Simulation summary

We ran r2SCAN-D4//ωB97X-D3(BJ) on the gas-phase reaction HfCp2Cl2 + B(OH)(OSiH3)2 → Hf(OB(OSiH3)2)Cp2Cl + HCl (second reactant: a molecular model of boron's hydroxyl; surface modeled: silica) (remark: not checked against measurements) and found that its molar reaction enthalpy Δ_rH at T = 298 K is 19.3 kJ mol⁻¹.